DFT results

WMo2 (001) surface (Fmmm), 20.2 Å film; DFT-PBE; E_vac − EF: 4.50 eV
InGaPAs (Pmm2), Sn substituting for In, under -1% of biaxial strain in the (001) plane ({001} on the underlying tetragonal axes), 1 in 8; DFT-PBEsol (remark: doubtful: it includes the strain energy of another functional's geometry); energy of substitution: 0.99 eV
InAlO3 (R3m), (11-20) surface, 11.5 Å film; HSEsol; computed lowest direct bandgap: 2.978 eV
Na2PtC2 (11-20) surface (P-3m1), 9.1 Å film; DFT (LDA) (remark: doubtful: it includes the strain energy of another functional's geometry); surface formation energy: 0.50 J m⁻²
HfNi4As2, thin (001)-oriented layer, about 8 Å thick (on the ordered crystal's own axes); revPBE; E_vac − EF: 4.27 eV
niobium dioxide (001) surface (C2/m), 18.9 Å film; DFT-r2SCAN; E_vac − EF: 2.49 eV
Mg2SnSiN4 (Pc), Mg_i^{0} defect, 32-atom cell, from the pure elements; PBE+D3 (remark: doubtful: it includes the strain energy of another functional's geometry); energy of formation: 3.65 eV
AlBN2 (11-20) surface (R3m), 8.5 Å film; HSE06@PBE; electron affinity: 2.17 eV
β-Ge3N4 (P63/m), (0001) surface, 6.2 Å film; DFT-r2SCAN; IP: 6.44 eV
diamond cubic silicon (111) surface (Fd-3m), 9.4 Å film, hydrogen-capped; DFT-PBE; γ (relative to bulk and molecular H2): 0.114 J m⁻²
Mn3Co2IrGe6 (Cmmm); RPBE (remark: doubtful: it includes the strain energy of another functional's geometry); formation energy from the elements: -0.11 eV atom⁻¹
FeSi-type chromium monosilicide, v_Cr^{0} defect, 32-atom cell; DFT (LDA); density of electronic states g(E) within roughly 0.4 eV on either side of the Fermi level: 0.903 states/eV per atom
PdPtSTe (R3m), 2D slab, 4 layers; r2SCAN+D3(BJ) (remark: doubtful); E_vac − EF: 5.73 eV
TaNbN2 (100) surface (Imm2), 8.7 Å film; DFT (LDA) (remark: doubtful: it includes the strain energy of another functional's geometry); surface formation energy: 3.95 J m⁻²
Mg2Cl3Br (11-20) surface (P-6m2), 8.6 Å film; HSE03; electron affinity: 3.23 eV
alumotantite (aluminum tantalate), (010) surface plane, 11.3 Å film; PBE0@PBE; computed band gap: 6.05 eV
NaLiTaNbO6 (R3), Cd_Li defect, 1 in 4; DFT-PBE; computed largest spacing between adjacent energy levels near the Fermi level: 4.026 eV; computed gap between the highest occupied and lowest unoccupied levels: 0.000 eV
MgZnO2 (110) surface (P4/mmm), 10.5 Å film; DFT (LDA); avg. NN distance rNN: 2.088 Å; geometric slab thickness excluding atomic radii: 8.503 Å; separation of the closest pair of atoms: 2.073 Å
PtPdSi2 (010) surface (Pmc2_1), 18.2 Å film; DFT-PBEsol; density of electronic states g(E) within roughly 0.2 eV on either side of the Fermi level: 0.434 states/eV per atom
Hf2ZrTiO8 (Pm), v_O^{0} defect (next to 3 Hf and 1 Zr), 24-atom cell, from the pure elements; DFT-PBEsol; energy of formation: 6.30 eV
Bi2Se3 (Pnma), (100) surface, 11.7 Å film; DFT (LDA); electron affinity: 4.61 eV
3R-MoSSe (R3m), 2D slab, 4 layers; DFT (LDA) (remark: doubtful); IP: 5.78 eV
InHClF (Pmmm); DFT-PBEsol; average volume per atom: 20.1 A^3/atom
Mg2SnSiO6 (R3), Ge_Si defect, 1 in 7; DFT-r2SCAN; lattice constant a: 5.041 Å; unit cell dimension c: 13.67 Å; avg. dopant–NN distance (6 neighbors): 1.907 Å; volumetric strain based on volume per atom: 0.793 %
In2GaSb3 (P3m1), Hf substituting for In (site 2 of 2), 1 in 8; PET-OMat-S (machine-learned potential); energy of substitution: 0.79 eV
nickel carbide (R-3c); DFT (LDA) (remark: doubtful: it includes the strain energy of another functional's geometry); formation energy from the elements: 0.01 eV atom⁻¹ [observed: Ni3C (hexagonal, R-3c): formation enthalpy 36 kJ/mol (298 K)]
CsHSO4 (P21/c), F substituting for O (site 3 of 4), 1 in 16; DFT-PBE; computed largest spacing between adjacent energy levels near the Fermi level: 3.037 eV; computed gap between the highest occupied and lowest unoccupied levels: 1.277 eV
IrPd (11-20) surface (R-3m), 5.4 Å film; DFT-r2SCAN; E_vac − EF: 5.09 eV
PtCuAsS2 (Cmc2_1), Sb_Pt defect, 1 in 6; DFT-r2SCAN; density of electronic states g(E) within roughly 0.4 eV on either side of the Fermi level: 0.211 states/eV per atom
TiMoCN (P3m1); DFT-r2SCAN; lattice constant a: 2.926 Å; unit cell dimension c: 11.03 Å
Ru2CoCuAl2 (Cmmm); MACE-MPA-0 (machine-learned potential); average volume per atom: 12.9 A^3/atom
HgCdSe2 (P3m1); DFT-PBE; lattice constant a: 4.413 Å; unit cell dimension c: 7.202 Å; mass density: 6.439 g/cm^3; avg. NN distance rNN: 2.698 Å; separation of the closest pair of atoms: 2.691 Å